Calculated properties

compound; case; method; mixing energy relative to isostructural Pb4SSe2Te and Ge4SSe2Te sheets [meV/atom]
PbGe3SSe2Te; freestanding sheet; SevenNet-l3i5 (machine-learned potential); 28.64